First-principles data

α-cristobalite SiO2(101) slab with single (Q3) silanols at a coverage of 4.9 nm⁻², O atom (in CHO2Ru; bonded to C and Ru; accepting an H bond from O; one of 2 alike) of the adsorbed product of the step O-Ru(C5H5)* + HCOOH → O-Ru(O2CH)* + CpH (earlier: RuCp2 binds at O-H and loses Cp as CpH), coverage 0.61 per nm² by PBEsol ΔSCF on r2SCAN+rVV10 geometries (remark: not checked against measurements; the product may have lower forms) => O 1s core-level shift (CLS) from the line of O bound to C in gas-phase HCOOH -0.57 eV
P21/c monoclinic phase of ZrO2 with Ge dopants on 6.25% of cation sites and Sn co-dopants on 6.25%, stress-free, one quasi-random Zr28Ge2Sn2O64 cell by GGA-PBEsol (remark: not checked against measurements) => min(a_pc, b_pc, c_pc) 5.114 Å, middle pseudocubic lattice parameter 5.144 Å, longest edge of the pseudocubic cell 5.345 Å
splitting of Pt(C2H4)F5* into co-products PtF5* and C2H4* on the (111) face of platinum by rev-vdW-DF2 => breaking Pt-C bond distance at the TS 3.23 Å, TS imaginary mode frequency with a frozen slab (absolute value) 88 1/cm, Bader charge on the adsorbate in the transition state (net) -1.01 e, E_ZPE(TS) − E_ZPE(IS) -0.12 eV
alpha-Ge, P-Ga pair (P(Ge)–Ga(Ge)), in its lowest form at each charge by DD-r2SCAN => relaxation volume ΔV_rel of the 0 charge state -4.3 Å3, dE_f/dε for biaxial strain in the (001) plane, tension positive, q = 0 26 meV/%, strain derivative of the defect formation energy under uniaxial tension along [110], charge state 0 13 meV/%
amorphous Ga-Zn oxide (Ga:Zn = 1:1), O atom (bonded to 1 Ga and 3 Zn; 3.44 Å from the defect) at interstitial H (charge +1; as a hydroxyl; nearest metals Zn at 2.4 Å, Zn at 2.4 Å, Zn at 2.6 Å, Ga at 2.7 Å and Zn at 2.7 Å) by r²SCAN (remark: not checked against measurements; a learned potential made the glass; includes a lasting rearrangement of the glass; without the cell's charged background, about 0.2 eV higher per unit of positive charge; with the core hole its sign may differ) => ΔE_B(O 1s, initial state) with respect to the pristine-film O average 0.55 eV, initial-state O 1s core-level binding energy shift relative to the same atom in the defect-free structure -0.10 eV
aqueous-phase scission of the silicon–oxygen bond in SiF3-OSi(OH)3 (a molecular model for SiO2) by H3PO4, 1 further explicit water, etchant at 1 mol/L, associative path by ωB97M-V/C-PCM//B3LYP-D4 (remark: this method missed its lab check; the change with temperature is unreliable) => log10 of the pseudo-first-order Eyring rate constant per bond in s⁻¹ at 80 °C and 1 mol/L etchant 4.2, log10 of the pseudo-first-order Eyring rate constant per bond in s⁻¹ at 160 °C and 1 mol/L etchant 3.9
amorphous In-Ga-Zn oxide (In:Ga:Zn = 10:1:1), Zn atom (bonded to 4 O at 1.93 to 2.19 Å), defect-free, quenched sample 7 by LAK on r2SCAN geometries (remark: such values missed their lab check; a learned potential made the glass) => nuclear quadrupole coupling constant C_Q of ⁶⁷Zn 26.9 MHz
polar Pca2_1 Hf0.5Zr0.5O2(001) slab between the O faces of two IrO2(100) electrodes shorted together, 8 cation planes thick, ordered alloy, rutile IrO2 strained to fit the film, abrupt single-domain model, polarization counted from cubic fluorite, with 1 O removed for each outermost cation at its top interface, polarized away from the top interface, planes counted from the interface that the polarization points away from by r2SCAN+rVV10 (remark: not checked against measurements; an electrode reconstructed) => out-of-plane polar displacement of cations relative to anions in cation layer 2 0.24 Å, out-of-plane polar displacement of cations relative to anions in cation layer 3 0.25 Å, out-of-plane polar displacement of cations relative to anions in cation layer 4 0.25 Å, out-of-plane polar displacement of cations relative to anions in cation layer 5 0.25 Å, out-of-plane polar displacement of cations relative to anions in cation layer 6 0.24 Å, out-of-plane polar displacement of cations relative to anions in cation layer 7 0.23 Å